DFT results

Calculations on Cs4Li3AgTi2Te8 (space group C2) with r2SCAN meta-GGA (remark: doubtful: it includes the strain energy of another functional's geometry) yield an enthalpy of mixing ΔH_mix from the C222 end members Cs₂Li₂TiTe₄ and Cs₂Ag₂TiTe₄ of 0.477 meV atom⁻¹.